Within r²SCAN+rVV10, the band of the N-C stretch of CH2 bonded to C and N (mixed with the C-C stretch of CH3 bonded to C; the lower in wavenumber of 2 such; one mode per cell) at the reacting site after the step O-H* + Hf(NEtMe)4 → O-Hf(NEtMe)3* + HNEtMe on α-cristobalite SiO2(101) with 4.9 single silanols per nm² (1.6 nm² cell) (remark: not checked against measurements; the product may have lower forms) is found to have an absolute IR intensity A per cell (E-field perpendicular to the surface) of 12 km/mol.